DFT results

KLiAgAsS4 (I-4) was studied in r²SCAN+rVV10, where its density equals 3.30 g cm⁻³, its ΔE vs. competing phases equals 0 meV/atom and its cohesive energy Ec equals 3.37 eV/atom. Y3InSbAsTe2 (R3m) was studied in r²SCAN, where its density equals 5.73 g cm⁻³, its ΔE vs. competing phases equals 47 meV/atom, its cohesive energy Ec equals 4.46 eV/atom and its density of states at the Fermi energy equals 0.09 per eV per atom. Within LDA, Mo26Sb (Im-3m) is found to have a shear modulus μ of 122 GPa and a tensile modulus of 320 GPa. Within r²SCAN+rVV10, Sc4SiN3 (P63/mmc) is found to have a magnetization M of 0.00 μ_B/atom. KCu4Se3 (P4/mmm) was studied in r²SCAN, where its density equals 5.67 g cm⁻³, its ΔE vs. competing phases equals 12 meV/atom, its cohesive energy Ec equals 3.46 eV/atom and its density of states at the Fermi energy equals 0.37 per eV per atom. NaSn2I5 (Cmcm) was studied in a learned potential, harmonic, on a structure that the potential relaxed and DFT didn't, where its wavenumber of the lowest-lying q = 0 optical phonon computed with an ML potential (negative for an unstable mode) equals 15 cm^-1, its MLIP highest zone-center phonon frequency without the non-analytical correction equals 145 cm^-1, its lowest vibrational wavenumber among modes that double the unit cell (machine-learned force field, negative when imaginary) equals 9 cm^-1, its largest imaginary phonon frequency from a machine-learning potential (given as negative, 0 if none) equals 0 cm^-1, its highest phonon frequency from a machine-learned interatomic potential equals 164 cm^-1 and its average phonon frequency from a machine-learning interatomic potential equals 72 cm^-1. Within r²SCAN, K2Pd3Se4 (Fmmm) is found to have a cell volume per atom of 25.9 Å^3/atom. The (1 0 1) face of NiIn3 (P42/mnm) was studied in the study of adsorption in HSE06 (starting from r²SCAN's structures), where its HSE06-calculated hydrogen adsorption energy ΔE_H equals -0.21 eV, its energy of adsorption of CO from the Heyd–Scuseria–Ernzerhof (HSE06) functional equals -1.11 eV and its HSE06-calculated ΔE_H* − ΔE_CO* equals 0.91 eV.